{"formula": "zircon-type ScAsO4", "xc": "HSE06 hybrid DFT", "ε∞": 3.57, "refractive index n": 1.89, "birefringence": 0.135, "below-bandgap Fresnel reflectance": 0.095, "high-frequency polarizability α∞ [Å³ per formula unit]": 7.63}
{"formula": "normal spinel Fe2ZnO4", "xc": "HSE06 hybrid DFT", "ε∞": 4.76, "refractive index n": 2.18, "birefringence": 0.000, "below-bandgap Fresnel reflectance": 0.138, "high-frequency polarizability α∞ [Å³ per formula unit]": 10.0, "experiment": "refractive index 2.36 (franklinite, at 671 nm, approximate, Li light, natural mineral)"}